rev-vdW-DF2 gives the (11-20) rhombohedral In2Ga3PSb4 surface (R3m) (6.5 Å thick layer) an ionization potential of 4.8 eV.